LBO (LBO)
functional: r2SCAN
F_vib(50 K): 124 meV per atom
F_vib(100 K): 124 meV per atom
F_vib(200 K): 119 meV per atom
F_vib(298 K): 111 meV per atom
F_vib(600 K): 59 meV per atom
F_vib(1000 K): -56 meV per atom